Computed values

At the r²SCAN+rVV10 level, LiMn2Zn2P3 [Imm2] shows a density ρ of 4.17 g/cc, a formation energy with respect to competing phases of 33 meV per atom and a cohesive energy (E_coh) of 3.32 eV per atom.
At the r2SCAN meta-GGA level, tetragonal BaRh₂SnGe [P4/nmm, tetragonal] shows a heat of formation of -0.72 eV per atom.
According to r²SCAN+U, tetragonal CsFeTiO₄ [I-4, tetragonal] has a cell volume per atom of 20.9 Å³ per atom.
At the r2SCAN meta-GGA level, monoclinic Li₄GeO₄ [Pc, monoclinic] shows a net spin moment of 0.00 μB per atom.
According to HSEsol, Mg3TeSe2 [P3m1] has a calculated minimum direct energy gap of 2.44 eV, a density ρ of 3.53 g/cc and a formation energy with respect to competing phases of 43 meV per atom.
At the r2SCAN meta-GGA level, monoclinic Li₇GdAg₂ [C2/m, monoclinic] (remark: the magnetic order is undecided) shows a highest magnetic moment on any atom of 7.34 Bohr magnetons, a magnetisation μ_0M of 0.00 T, an absolute spin polarisation at the Fermi level of 0.0 % and an energy of the lowest non-ferromagnetic order relative to the ferromagnetic state of -2 meV per magnetic atom.
At the r²SCAN+rVV10 level, orthorhombic CsCu(OH)₃ [Cmcm, orthorhombic] shows a heat of formation of -1.13 eV per atom.
According to r2SCAN meta-GGA, hexagonal WNiSi [P-62m, hexagonal] has a density ρ of 11.91 g/cc, a cohesive energy (E_coh) of 6.07 eV per atom and a D(E_F) of 0.71 per eV per atom.
At the r2SCAN meta-GGA level, Pb2Fe5O10 [C2/m] shows a heat of formation of -1.52 eV per atom.
At the r2SCAN meta-GGA level, hexagonal Re₅OsC₂ [P-6m2, hexagonal] shows a density ρ of 19.41 g/cc, a cohesive energy (E_coh) of 7.69 eV per atom and a D(E_F) of 0.38 per eV per atom.
According to r²SCAN+rVV10, monoclinic Pt₄Se₃Br₂ [C2/c, monoclinic] has a cell volume per atom of 22.9 Å³ per atom.
According to r2SCAN meta-GGA, orthorhombic Rb₅TlO₄ [Cmc2₁, orthorhombic] has a weight fraction released as O₂ in the first step of 2.3 %.
According to r2SCAN meta-GGA, monoclinic KTcO(PO₄) [Cm, monoclinic] has a heat of formation of -2.08 eV per atom.
According to r2SCAN meta-GGA, Ba2Cr3RuAs4 [C2/m] has a density ρ of 6.14 g/cc, a cohesive energy (E_coh) of 3.95 eV per atom and a D(E_F) of 0.33 per eV per atom.
According to r2SCAN meta-GGA, LiYSiO4 [Fdd2] has a density ρ of 3.67 g/cc and a cohesive energy (E_coh) of 6.27 eV per atom.
At the rev-vdW-DF2 level, LiSbS2 [C2/c] shows a density ρ of 3.85 g/cc and a formation energy with respect to competing phases of -10 meV per atom.